Computed values

[PET-MAD-S 1.6 (machine-learned potential)] Tl2SrPbI6 (C2/m, no. 12), -3% equibiaxial strain in (001): energy relative to the unstrained cell = 7.282 meV/atom, mean in-plane stress, positive in tension = -0.937 GPa
[PET-OMat-S (machine-learned potential)] ZnCr2O4 (I41/amd), +1.5% biaxial strain in the (001) plane (remark: doubtful): energy relative to the unstrained cell = 3.859 meV/atom, mean in-plane stress, positive in tension = 3.641 GPa
[PBEsol] PtAsF, sheet, +3% uniaxial strain in its plane, at right angles to a shortest lattice vector, other dimensions held: energy relative to the unstrained cell = 4.246 meV/atom, uniaxial stress, positive in tension = 1.506 N/m
[PET-MAD-S 1.6 (machine-learned potential)] Ni4B3 (Pnma), -2% biaxial strain in the (001) plane: energy relative to the unstrained cell = 7.438 meV/atom, mean in-plane stress, positive in tension = -7.467 GPa